Calculated properties

[r²SCAN on r²SCAN+rVV10 geometries] bare TiN(100), surface N atom (bonded to 5 Ti, and to Hf of the adsorbate; 0.2 Å above the adsorbate-free surface's top heavy atom) beside intact adsorbed HfI4, coverage 0.86 per nm²: Q_Bader of N (ground state) = -1.89 e, Bader charge on N in the core-hole state, including the charge of the hole = -1.56 e